Simulation summary

Q: What does DFT (r2SCAN) give for PtAu3 in I4/mmm?
A: The energy of formation is 0.0 eV per atom.